First-principles data

We ran one-shot HSE06 on r2SCAN+rVV10 orbitals and geometries on a free-standing (100) film of 8 cation layers cut from tetragonal (P42/nmc) Hf0.5Zr0.5O2 (indexed on a 3.6 × 3.6 × 5.2 Å cell, Hf and Zr in alternate planes, bare) (remark: not checked against measurements; it may have no barrier to the lower form; only metastable; the k-mesh can miss a band edge) and found that its electron affinity (mean of both faces) is 2.15 eV.